Computed values

aminated monoclinic HfO2(001), with 3.8 bridging NH2 and 3.8 bridging OH per nm², reaction C4H9S* → C4H8 + S* + H* at a full inhibitor layer of butanethiol (bound by BuSH + NH2* → C4H9S* + NH3; 3.8 per nm²), 1.06 nm² cell | optB88-vdW//r2SCAN+rVV10 (remark: r2SCAN+rVV10 missed its lab check on layers' densities and losses; a higher saddle may lie on the way; other bonds change too; the slab has a lower form) | activation barrier: 2.88 eV
clean (100)-oriented TiN surface, reaction [C6H6N]* + Ru(EtCp)(NC4H4) → EtCp* + [C6H6N]Ru(NC4H4) (Ru(EtCp)(NC4H4) = (ethylcyclopentadienyl)(pyrrolyl)ruthenium) at a full inhibitor layer of aniline (bound by aniline → C6H6N* + ½ H2; 4.5 per nm²), lateral cell area: 1.78 nm² | rev-vdW-DF2//r2SCAN+rVV10 (remark: not checked against measurements; from a constrained structure, not a true saddle) | transition-state energy (relative to the separated reactants): 6.28 eV
SiOCH model surface of methylated a-SiO2 (2.8 Si-CH3/nm², 1.4 OH/nm²), reaction [C7H17NO2Si]H* + Ru(EtCp)2 → [C7H17NO2Si]Ru(EtCp)* + EtCpH (Ru(EtCp)2 = bis(ethylcyclopentadienyl)ruthenium) at a full inhibitor layer of (3-aminopropyl)triethoxysilane (bound by APTES + H* → SiC7H18NO2* + C2H6O; 0.7 per nm²), lateral cell area 1.45 nm², under 10 Pa of gas | transition-state theory on r2SCAN+rVV10 (remark: not checked against measurements; one patch of a glass that a learned potential made; the separated products may be too high; the slab may have a lower form; with estimated vibrations) | Arrhenius activation energy of desorption of the gaseous product (250 °C): 0.92 eV | log10 of the prefactor of desorption of the gaseous product in s⁻¹ (250 °C): 19.2 | log10 of the rate constant of desorption of the gaseous product in s⁻¹ (250 °C): 10.4
bare W(110), reaction Hf(NMe2)4 → C8H23HfN4* + H* (by C-H scission; Hf(NMe2)4 = tetrakis(dimethylamido)hafnium) at a full inhibitor layer of butanethiol (bound by BuSH → C4H9S* + ½ H2; 6.1 per nm²), less one molecule per cell,, 1.48 nm² cell | r2SCAN+rVV10 (remark: an unconfirmed saddle; the reference layer relaxed to a lower form) | Bader charge of the reacting W atom at the transition state: 0.17 e | Bader charge of the reacting C atom at the transition state: 0.54 e | Bader charge of the reacting H atom at the transition state: -0.31 e